[r2SCAN+rVV10] amorphous SiO₂ with a surface OH density of 4.1 nm⁻², C atom (in a molecule with no bond to the surface; bonded to 3 H and Si; one of 3 alike) of intact adsorbed trimethyl(pyrrolidino)silane, coverage 0.69 per nm² (remark: one small patch, and a learned potential made the glass; the surface is metastable, as it has a lower form; at best metastable, as a reacted form is lower): bonded C–H distance = 1.09 Å, bonded C–Si distance = 1.87 Å, z coordinate relative to the highest non-hydrogen atom of the slab without adsorbate = 3.4 Å
[DFT (r2SCAN)] InGaZnO₄ [P2/m, monoclinic], S_O, with its cations ordered, on the O site with 1 Ga + 3 In neighbours at a mean 2.15 Å, net spin 1 μB at charge +1 and 0 μB at charge 0, in a metastable form at charge +1 (remark: one charge is never the lowest (negative U); one charge would lose its carrier to a band; from an extrapolated curve; such values missed their lab check): E_rel (q = +1, from the q = 0 geometry) = 0.30 eV, SHR in charge state +1, from the geometry of charge state 0 = 5.9